Simulation summary

Crystal, Space group, System, Theory, Result
Ta5Co, C2/m, -, PBEsol+DMFT, largest lasting moment of a d shell in the paramagnet 0.263 μB; largest instantaneous moment of a d shell 1.504 μB; mass enhancement of the quasiparticles 1.128
AlFe2Pt3, "Cmmm, orthorhombic", "(0 1 0) surface plane, 11.7 Å thick layer", PBEsol+DMFT, largest lasting moment of a d shell in the paramagnet 2.865 μB; largest instantaneous moment of a d shell 2.993 μB
CCrMnSc2Si2, "Cm, monoclinic", -, PBEsol+DMFT, largest lasting moment of a d shell in the paramagnet 0.473 μB; largest instantaneous moment of a d shell 1.969 μB; mass enhancement of the quasiparticles 1.359
AsBiCoO5, "P-1, triclinic", "neutral vacant O site (site 1 of 5), calculated in a cell of 32 atoms", PBEsol+DMFT, largest lasting moment of a d shell in the paramagnet 2.878 μB; largest instantaneous moment of a d shell 2.901 μB